DFT results

- orthorhombic antiperovskite Ca3GeO in Pnma, neutral missing Ca atom (v_{Ca}), 8d site (0.24, 0.02, 0.74), Ca-rich conditions: DFT (r2SCAN) defect formation enthalpy ΔHf 1.63 eV
- Nb2CAs MAX phase in P63/mmc, neutral C vacancy, C-rich: DFT (r2SCAN) defect formation enthalpy ΔHf 1.79 eV
- Fe7Ir in P4/mmm, neutral missing Ir atom (v_{Ir}), Ir-rich limit: DFT (r2SCAN) defect formation enthalpy ΔHf 2.84 eV
- iridium(IV) sulfide in Pnma, neutral missing Ir atom (v_{Ir}), Ir-rich chemical potential, lattice site 4c, frac. coords. [0.3, 0.25, 0.06]: DFT (r2SCAN) defect formation enthalpy ΔHf 2.92 eV
- Tl5Nb2S4Cl9 in Immm, neutral missing Tl atom (v_{Tl}), Wyckoff position 2a at (0, 0, 0), Tl-rich limit: r2SCAN+rVV10 defect formation enthalpy ΔHf 1.61 eV
- C2H5KN3O4PS in P-1, neutral missing K atom (v_{K}), K-rich limit: r2SCAN+rVV10 defect formation enthalpy ΔHf 5.35 eV
- BaPdSi in P213, neutral missing Pd atom (v_{Pd}), Pd-rich limit: DFT (r2SCAN) defect formation enthalpy ΔHf 2.63 eV
- TaPd9In2 in P4/mmm, neutral missing In atom (v_{In}), In-rich limit: DFT (r2SCAN) defect formation enthalpy ΔHf 3.41 eV
- Zn2SiO4-III in Pnma, neutral O vacancy, site 8d at 0.16 0.55 0.8, O-rich: DFT (r2SCAN) defect formation enthalpy ΔHf 5.17 eV
- Sc2ZrN2 in Immm, neutral N vacancy, N-rich: DFT (r2SCAN) defect formation enthalpy ΔHf 4.70 eV
- K2Mn2C12O12·2H2O in P21/c, neutral missing Mn atom (v_{Mn}), Mn-rich limit: r2SCAN+rVV10 defect formation enthalpy ΔHf 4.13 eV
- SrGa4O7 in C2/c, neutral missing O atom (v_{O}), Wyckoff site 8f, x = 0.12, y = 0.26, z = 0.65, O-rich chemical potential: DFT (r2SCAN) defect formation enthalpy ΔHf 3.98 eV